First-principles data

At the r²SCAN+rVV10 level, ErY3Cu4Ge4 (space group P-3m1, no. 164) shows a modulus of rigidity (G) of 58 GPa and a Young's modulus of 146 GPa.
At the r²SCAN+rVV10 level, NbCuSiSb (space group Pmmn) shows a volumetric mass density of 7.74 g/cm^3, an E_hull (compound itself excluded from the hull) of 51 meV atom⁻¹, an atomisation energy per atom of 4.98 eV per atom and a DOS at EF of 0.21 per eV per atom.
At the r²SCAN+DMFT at 600 K with a fixed double counting, paramagnetic level, CuV2Se4 (space group Fd-3m, no. 227) (double counting: fixed, bands: r2scan, kelvin: 600) shows a PM-state E_gap (DMFT) of 0.0 eV, a largest screened local moment along one axis from paramagnetic DMFT of 1.58 Bohr magnetons and a max. local √⟨m_z²⟩ (DMFT) of 2.21 Bohr magnetons.
According to r2SCAN, Y2Zn2TaN5 (space group C2/m, no. 12) has a volumetric mass density of 7.12 g/cm^3, an E_hull (compound itself excluded from the hull) of 129 meV atom⁻¹ and an atomisation energy per atom of 5.38 eV per atom.
According to r²SCAN+rVV10, Fe2PdS4 (space group Cmmm) has a total magnetic moment per atom of 0.28 μ_B/atom.
At the r2SCAN level, the (011) surface plane of Mg2ZrB4O10 (space group Pc, no. 7) (remark: may be polar) shows a surface energy σ of 1.58 J/m^2.
At the the learned potential PET-MAD, at its own relaxed structure and not DFT's level, Ga3Mo10N16 (space group P63/mmc, no. 194) shows an equilibrium volume predicted by a machine-learned interatomic potential of 10.70 Å^3/atom, an E_f (MLIP energies, MLIP-relaxed geometries) of -0.474 eV per atom and a formation energy with respect to competing phases, with relaxations and energies from the same ML interatomic potential of 89 meV atom⁻¹.
At the r2SCAN level, the (111) surface of MoSi (space group P213) shows a surface energy σ of 2.33 J/m^2.
At the r²SCAN+rVV10 level, GeS4 (space group C2/c, no. 15) (no spin) shows a volumetric mass density of 2.68 g/cm^3 and an atomisation energy per atom of 3.47 eV per atom.
At the r2SCAN level, hafnium nitride (space group R-3m, no. 166) shows a K0 of 276 GPa. Experiment gives HfN (rock salt, Fm-3m) a bulk modulus of 306 GPa (from single-crystal elastic constants).
At the r2SCAN level, the (0001) surface plane of WCo3 (space group P-6m2, no. 187) shows a surface energy σ of 2.23 J/m^2.
At the r2SCAN level, MgHfTi2C2 (space group P63/mmc) shows a total magnetic moment per atom of 0.00 μ_B/atom.